Calculated properties

## a free-standing (011) film of 8 cation layers cut from polar orthorhombic (Pca21) ZrO2, polar axis c, with 3 HF taken up on each face per 38 Å² cell
one-shot HSE06 on r²SCAN+rVV10 orbitals and geometries results
remark: not checked against measurements; includes the effect of the field from its faces' net charge; the bare film is only metastable
total-energy change on adsorption per HF added to the pristine slab (negative if stabilizing): -1.805 eV

## unsupported (001) nanosheet of 6 cation layers taken from the θ polymorph of Al2O3 (C2/m), (2×1) cell, 1 groups of 3 O, each group replaced by 2 N, on each face per 34 Å² cell, indexed on a 11.8 × 2.9 × 5.6 Å cell
LDA on r²SCAN+rVV10 geometries results
remark: not checked against measurements
E_sub per 2 N replacing 3 O (bare film reference, NH3 source, H2O by-product, negative if favorable): 5.303 eV

## free-standing (111) slab of polar orthorhombic (Pca21) Hf0.5Zr0.5O2 with 5 cation layers, polar axis c, Hf and Zr in alternate planes, with 1 × (O replaced by N on the positive face and H⁺ added on the negative face) per 45 Å² cell
PBEsol on r²SCAN+rVV10 geometries results
remark: not checked against measurements
E(modified film + released H2O) − E(bare film + consumed NH3), per pair of charges added to the faces: 0.439 eV